Calculated properties

r2SCAN meta-GGA run on Ag3(HSeO4)(SeO4) [P1, No. 1] finished: volume per atom = 15 Å³ per atom